| Formula | Space group | Case | Theory | Remark | Result |
|---|---|---|---|---|---|
| monoclinic Al2GaScO6 | #6 | - | MACE-MPA-0 (machine-learned potential) | - | mean atomic volume 10.8 Å3/atom |
| monoclinic Al3Ga4As7 | #8 | V_As⁰ (site 4 of 7), 28-atom host supercell, chemical potentials taken from the elemental phases | PBE+D3(BJ) | doubtful: it includes the strain energy of another functional's geometry | formation energy E_f 2.92 eV |
| gamma-AlLiO2 | - | Zn_Li, substituted fraction x = 1/8 | PBEsol | - | substitution energy E_sub 3.99 eV |
| orthorhombic Nb2Ta2HfC5 | #44 | - | PET-OMAD-S (machine-learned potential) | - | wavenumber of the lowest-lying optical phonon at the Brillouin zone centre (negative if imaginary) 94.68 cm⁻¹ |
| orthorhombic MoTiSi2(100) surface | #44 | 9.2 Å thick | PBEsol | - | mean nearest-neighbour (NN) spacing 2.513 Å; slab thickness between the outermost nuclei 7.578 Å; smallest interatomic separation 2.452 Å |
| orthorhombic Al2InSbAs2(100) surface | #44 | 10.5 Å thick | r2SCAN+rVV10 | - | ionisation energy 5.14 eV |
| cubic HfSrO3 | #221 | - | PBE | - | B0 162 GPa |
| MnHfO3 | R3c | neutral O vacancy, 40-atom cell | LDA | - | total spin magnetic moment of the cell 0.000 μB; highest spin magnetic moment among all atomic sites 3.778 μB |